Q: What does MACE-MPA-0 (machine-learned potential) give for PtMgO2 [R-3m, #166]?
A: The minimum optical phonon frequency ω_min at the Γ point (imaginary modes negative) is 142.2 cm^-1.

Q: What does r2SCAN give for the ZnHg2TeS2(100) surface [Imm2, #44] (4.3-Å-thick slab)?
A: The surface energy per unit area is 0.2 J/m^2.

Task: estimate the PBE result for La-site Ca (next to 8 La, 2 Pb and 2 Sn) in SnPbLa6 [P4/mmm, #123] (4.17% Ca substitution).
Answer: lattice parameter a 5.079 angstrom, lattice constant c 10.12 angstrom, average distance from the dopant site to its 12 nearest neighbors 3.591 angstrom and relative variation of the volume per atom -0.118 %

Q: What does WC give for a substitutional P dopant in C [Fd-3m, #227] (1/32 substitution) (remark: doubtful: it includes the strain energy of another functional's geometry)?
A: The substitution energy is 6.1 eV.

Task: estimate the PET-OMat-S (machine-learned potential) result for the AgMg(11-20) surface [R-3m, #166] (6.0-Å-thick slab).
Answer: surface energy per unit area 0.7 J/m^2

Q: What does PBE give for a neutral vacancy on the Ti sublattice in TiTa3C4 [Pm-3m, #221] (32-atom cell, μi = μi(pure element))?
A: The E_f is 4.9 eV.

Task: estimate the PBE+D3(BJ) result for a freestanding sheet of NbLaN2Cl2 [R3m, #160] (1 ML).
Answer: E_f -1.5 eV/atom

Task: estimate the LDA result for the Al2CuNi(110) surface [P4/mmm, #123] (8.2-Å-thick slab) (remark: doubtful: it includes the strain energy of another functional's geometry).
Answer: surface energy per unit area 1.7 J/m^2